Computed values

According to r²SCAN+SOC, NbMoN₂ [No. 187] has a density of states within about 0.4 eV of the Fermi level of 0.398 states/eV per atom.
According to DFT (PBEsol), AlCu [No. 187] (remark: doubtful) has a density of states within about 0.4 eV of the Fermi level of 0.234 states/eV per atom.
According to DFT (PBE), Au2In3Sb [R3m] (remark: doubtful) has a density of states within about 0.4 eV of the Fermi level of 0.312 states/eV per atom.
According to r²SCAN+SOC, Mo substituting for Nb in TaNbC2 [C2/m] (25% Mo) has a density of states within about 0.4 eV of the Fermi level of 0.287 states/eV per atom.